First-principles data

Calculations on Si (Fd-3m) with As on 3.12% of the Si sites (1.5×10²¹ cm⁻³) (periodic array of neutral dopants, at the undoped r2SCAN lattice, no spin-orbit coupling) with r²SCAN (remark: the same calculation in HSE06 missed its lab check) yield a calculated ΔE$_g$ on doping (host-like band edges) of -0.010 eV.
Calculations on gaseous TiCl2I (name: dichloroiodotitanium) with ωB97M-V without VV10//ωB97X-D3(BJ) yield a μ$_{tot}$ of 0.15 D.